First-principles data

Task: estimate the PBEsol on rescaled r²SCAN geometries result for the defect pair formed by two off-centre F-on-Al substitutionals in Al (space group Fm-3m, no. 225) (108-site supercell, 2.27 Å apart, on lattice sites 3.99 Å apart, sharing 2 host neighbours, each F beside 3 Al) (remark: the same calculation in r2SCAN missed its lab check on indium's pairs in Cu and Ag; may include binding to the vacancy beside F; the interaction reaches far, so further shells and periodic images may matter).
Answer: binding energy (positive if they attract) 0.360 eV